Task: estimate the GGA-PBEsol result for hexagonal NbAuSe2 (P6_3/mmc) (remark: without LO-TO splitting).
Answer: maximum zone-center phonon frequency (no LO-TO splitting) 351 cm⁻¹

Task: estimate the r²SCAN result for triclinic Au6Cu3Ga2 (P-1) (remark: without LO-TO splitting).
Answer: maximum zone-center phonon frequency (no LO-TO splitting) 199 cm⁻¹

Task: estimate the Stillinger-Weber (force field) result for monoclinic ordered Cd0.8Hg0.2Se0.2Te0.8 (Cm) (remark: without LO-TO splitting).
Answer: maximum zone-center phonon frequency (no LO-TO splitting) 233 cm⁻¹

Task: estimate the GGA-PBEsol result for BaCuBSe3 (C2/m) (remark: without LO-TO splitting).
Answer: maximum zone-center phonon frequency (no LO-TO splitting) 729 cm⁻¹

Task: estimate the MEAM (force field) result for Fe7Pt6 (R-3m) (remark: without LO-TO splitting).
Answer: maximum zone-center phonon frequency (no LO-TO splitting) 409 cm⁻¹

Task: estimate the PET-MAD-S 1.6 (machine-learned potential) result for orthorhombic SrPd2Sb (Pnma) (remark: without LO-TO splitting).
Answer: maximum zone-center phonon frequency (no LO-TO splitting) 196 cm⁻¹

Q: What does GGA-PBEsol give for orthorhombic La2FeGe4 (Amm2) (remark: without LO-TO splitting)?
A: The maximum zone-center phonon frequency (no LO-TO splitting) is 312 cm⁻¹.

Q: What does GGA-PBEsol give for tetragonal SrCaSb (I4/mmm) (remark: without LO-TO splitting)?
A: The maximum zone-center phonon frequency (no LO-TO splitting) is 213 cm⁻¹.

Task: estimate the rVV10 result for monoclinic Bi4Sb2Se4Te5 (Cm) (remark: without LO-TO splitting).
Answer: maximum zone-center phonon frequency (no LO-TO splitting) 161 cm⁻¹

Q: What does PET-OMat-S (machine-learned potential) give for PtCu2Al (C2/m) (remark: without LO-TO splitting)?
A: The maximum zone-center phonon frequency (no LO-TO splitting) is 316 cm⁻¹.

Q: What does MACE-MPA-0 (machine-learned potential) give for Ca2MgO3 (P-3m1) (remark: without LO-TO splitting)?
A: The maximum zone-center phonon frequency (no LO-TO splitting) is 545 cm⁻¹.

Q: What does PET-OMat-S (machine-learned potential) give for Ru2RhNi2Al5 (P4mm) (remark: without LO-TO splitting)?
A: The maximum zone-center phonon frequency (no LO-TO splitting) is 382 cm⁻¹.

Task: estimate the SevenNet-0 (machine-learned potential) result for monoclinic Pb2SeO4F2 (C2/c) (remark: without LO-TO splitting).
Answer: maximum zone-center phonon frequency (no LO-TO splitting) 817 cm⁻¹

Q: What does Stillinger-Weber (force field) give for monoclinic ordered Cd0.8Hg0.2S0.8Se0.2 (Cm) (remark: without LO-TO splitting)?
A: The maximum zone-center phonon frequency (no LO-TO splitting) is 373 cm⁻¹.

Task: estimate the SevenNet-l3i5 (machine-learned potential) result for cubic Y2RuCo (Fm-3m) (remark: without LO-TO splitting).
Answer: maximum zone-center phonon frequency (no LO-TO splitting) 177 cm⁻¹

Task: estimate the GGA-PBEsol result for monoclinic Co2Pt4Ni3 (C2/m) (remark: without LO-TO splitting).
Answer: maximum zone-center phonon frequency (no LO-TO splitting) 272 cm⁻¹